crystal  case  functional  remark  result
gaseous TaFCl3⁻  singlet, anion of: trichlorofluorotantalum  PBE0-D3(BJ)//ωB97X-D3(BJ)  -  E(triplet) − E(singlet) 0.14 eV
gaseous BMe(AsH3)  name: (arsine)(methyl)boron  B2GP-PLYP-D3(BJ)//ωB97X-D3(BJ)  a ground state's spin is unsure  E(triplet) − E(singlet) 0.27 eV
gaseous TaCl3  name: tantalum trichloride  PBE0-D3(BJ)//ωB97X-D3(BJ)  a ground state's spin is unsure  E(triplet) − E(singlet) -0.03 eV
gaseous IrO2(OH)  name: hydroxodioxoiridium  PBE0-D3(BJ)//ωB97X-D3(BJ)  -  E(triplet) − E(singlet) 0.44 eV
gaseous IrOI2⁺  singlet, cation of: diiodooxoiridium  PBE0-D3(BJ)//ωB97X-D3(BJ)  a ground state's spin is unsure  E(triplet) − E(singlet) 0.05 eV
gaseous FeH(CO)4⁺  singlet, cation of: tetracarbonylhydridoiron  B2GP-PLYP-D3(BJ)//ωB97X-D3(BJ)  -  E(triplet) − E(singlet) 0.36 eV
gaseous Mo(NtBu)(OH)2  name: (tert-butylimido)dihydroxomolybdenum  B2GP-PLYP-D3(BJ)//ωB97X-D3(BJ)  a ground state's spin is unsure  E(triplet) − E(singlet) 0.20 eV
gaseous ZrCl3⁻  singlet, anion of: zirconium trichloride  PBE0-D3(BJ)//ωB97X-D3(BJ)  a ground state's spin is unsure  E(triplet) − E(singlet) -0.02 eV
gaseous La(OH)2⁻  singlet, anion of: dihydroxolanthanum  B2GP-PLYP-D3(BJ)//ωB97X-D3(BJ)  -  E(triplet) − E(singlet) 0.52 eV
gaseous RuCl3Br  name: bromotrichlororuthenium  ωB97M-V//ωB97X-D3(BJ)  a ground state's spin is unsure  E(triplet) − E(singlet) 0.30 eV; ΔE_el (quintet − singlet) 0.32 eV
gaseous IrFCl3⁺  singlet, cation of: trichlorofluoroiridium  PBE0-D3(BJ)//ωB97X-D3(BJ)  -  E(triplet) − E(singlet) 0.23 eV
gaseous PtF3⁻  singlet, anion of: platinum trifluoride  B2GP-PLYP-D3(BJ)//ωB97X-D3(BJ)  -  E(triplet) − E(singlet) 0.41 eV